Calculated properties

the first transition state in the aqueous cleavage of the Ge-Ge bond of Ge(GeH3)(OH)2-GeH3 (a cluster model of germanium) by F⁻ with NH4⁺ (3 further explicit waters, etchant at 1 mol/L, its parts already together, associative path; at this point: Ge-F forms) was studied in B3LYP-D4/C-PCM, where its Ge-Ge distance (bond to the leaving group) equals 2.443 Å, its magnitude of the imaginary frequency equals 58 cm-1, its Ge-F distance (forming bond) equals 2.574 Å and its angle between the forming bond and the bond to the leaving group equals 84 degrees.
Within B3LYP-D4/C-PCM, the first transition state in the aqueous cleavage of the Ge-Ge bond of Ge(OH)2-Ge on an edge of a ten-atom cage cut from germanium and capped with H, as on a (100) face (a cluster model of germanium) by HF (3 further explicit waters, etchant at 1 mol/L, associative path; at this point: Ge-F forms and 2 H transfers) is found to have a Ge-Ge distance (bond to the leaving group) of 2.462 Å, a magnitude of the imaginary frequency of 643 cm-1, a Ge-F distance (forming bond) of 2.203 Å and an angle between the forming bond and the bond to the leaving group of 84 degrees.
Within B3LYP-D4/C-PCM, the intermediate in the aqueous oxidation of the Ge-Ge bond of GeH(SiH3)2-GeH3 (a cluster model of SiGe) by HO2⁻ (3 further explicit waters, etchant at 1 mol/L, multistep oxidation; at this point: with the bond broken and nothing in its place) is found to have a Ge-Ge distance (bond to the leaving group) of 4.333 Å.
the transition state in the aqueous oxidation of the Ge-Ge bond of GeH(GeH3)(SiH3)-GeH3 (a cluster model of SiGe) by H2O2 (3 further explicit waters, etchant at 1 mol/L, one-step oxidation; at this point: 2 Ge-O bonds form, Ge-Ge breaks, O-O breaks and H transfer) was studied in B3LYP-D4/C-PCM, where its Ge-Ge distance (bond to the leaving group) equals 2.627 Å, its magnitude of the imaginary frequency equals 558 cm-1, its Ge-O distance (forming bond) equals 2.531 Å and its angle between the forming bond and the bond to the leaving group equals 52 degrees.
Within B3LYP-D4/C-PCM, the third transition state in the aqueous cleavage of the Ge-Ge bond of Ge(OH)3-GeH3 (a cluster model of germanium) by F⁻ (3 further explicit waters, etchant at 1 mol/L, associative path; at this point: H transfer) is found to have a Ge-Ge distance (bond to the leaving group) of 4.095 Å and a magnitude of the imaginary frequency of 1333 cm-1.
the intermediate in the aqueous cleavage of the Ge-Ge bond of Ge(SiH3)2(OH)-GeH3 (a cluster model of SiGe) by F⁻ (3 further explicit waters, etchant at 1 mol/L, direct path with no adduct; at this point: with the bond broken and a new group on the center) was studied in B3LYP-D4/C-PCM, where its Ge-Ge distance (bond to the leaving group) equals 3.678 Å, its Ge-F distance (new bond) equals 1.845 Å and its angle between the new bond and the bond to the leaving group equals 157 degrees.
Within B3LYP-D4/C-PCM, the transition state in the aqueous oxidation of the Ge-Ge bond of GeH2(GeH3)-GeH3 (a cluster model of germanium) by H2O2 with NH3 (3 further explicit waters, etchant at 1 mol/L, its parts already together, one-step oxidation; at this point: 2 Ge-O bonds form, Ge-Ge breaks and O-O breaks) is found to have a Ge-Ge distance (bond to the leaving group) of 2.584 Å, a magnitude of the imaginary frequency of 525 cm-1, a Ge-O distance (forming bond) of 2.353 Å and an angle between the forming bond and the bond to the leaving group of 51 degrees.
the second intermediate in the aqueous cleavage of the Ge-Ge bond of GeH2(GeH3)-GeH3 (a cluster model of germanium) by HF2⁻ with NH4⁺ (3 further explicit waters, etchant at 1 mol/L, its parts already together, direct path with no adduct; at this point: with the bond broken and a new group on the center) was studied in B3LYP-D4/C-PCM, where its Ge-Ge distance (bond to the leaving group) equals 5.831 Å.
the third transition state in the aqueous oxidation of the Ge-Ge bond of GeH(GeH3)(OH)-GeH3 (a cluster model of germanium) by peracetic acid (3 further explicit waters, etchant at 1 mol/L, multistep oxidation; at this point: Ge-O forms, Ge-Ge breaks and O-O breaks) was studied in B3LYP-D4/C-PCM, where its Ge-Ge distance (bond to the leaving group) equals 2.581 Å and its magnitude of the imaginary frequency equals 504 cm-1.
the second transition state in the aqueous cleavage of the Ge-Ge bond of GeH2(GeH3)-GeH3 (a cluster model of germanium) by OH⁻ (3 further explicit waters, etchant at 1 mol/L, direct path with no adduct; at this point: H transfer) was studied in B3LYP-D4/C-PCM, where its Ge-Ge distance (bond to the leaving group) equals 4.170 Å and its magnitude of the imaginary frequency equals 1294 cm-1.
the first intermediate in the aqueous oxidation of the Ge-Ge bond of GeF3-GeH3 (a cluster model of germanium) by H2O2 (3 further explicit waters, etchant at 1 mol/L, multistep oxidation; at this point: with the bond broken and nothing in its place) was studied in B3LYP-D4/C-PCM, where its Ge-Ge distance (bond to the leaving group) equals 5.530 Å.
Within B3LYP-D4/C-PCM, the second transition state in the aqueous cleavage of the Ge-Ge bond of GeF3-GeH3 (a cluster model of germanium) by F⁻ (3 further explicit waters, etchant at 1 mol/L, associative path; at this point: Ge-O forms) is found to have a Ge-Ge distance (bond to the leaving group) of 2.438 Å, a magnitude of the imaginary frequency of 56 cm-1, a Ge-O distance (forming bond) of 2.614 Å and an angle between the forming bond and the bond to the leaving group of 79 degrees.